{"compound": "glassy InGaZnO4", "system": "Ga atom (bonded to 4 O; 3.89 Å from the defect) at interstitial H (charge -1; as H on metal; nearest metals Zn at 1.7 Å, In at 2.1 Å, Zn at 2.9 Å, Ga at 3.0 Å and In at 3.2 Å)", "method": "r2SCAN meta-GGA", "remark": "such values missed their lab check; a learned potential made the glass; usually not the lowest form at this charge; includes a lasting rearrangement of the glass", "⁷¹Ga C_Q [MHz]": 9.3, "η_Q": 0.81}